DFT results

Task: estimate the PBEsol result for cubic Ba₃MgO₄ in Pm3̄m (remark: doubtful: the cell and its end members may not have kept one structure).
Answer: mixing enthalpy with respect to Fm3̄m MgO and Fm3̄m BaO 352.5 meV per atom